First-principles data

| crystal | space group | functional | result |
|---|---|---|---|
| Bi2AmO4I | P4/mmm | r2SCAN shifted to the HSE06 gap | n_⊥c (λ = 589 nm) 2.46; refractive index along the c axis at 589 nm 2.35 |
| C12H15NO8S | P21 | r2SCAN+rVV10 shifted to the HSE06 gap | refractive index at 589 nm at 3° to the c axis 1.57; b-axis refractive index at 589 nm 1.58; refractive index at 589 nm nearly normal to the bc plane 1.64 |
| C14H26CdN2O14S2 | P-1 | r2SCAN+rVV10 shifted to the HSE06 gap | refractive index at 589 nm in a direction 19° from the b axis 1.55; refractive index at 589 nm at 16° to the c axis 1.77; refractive index n at 28° from [100] (λ = 589 nm) 2.07 |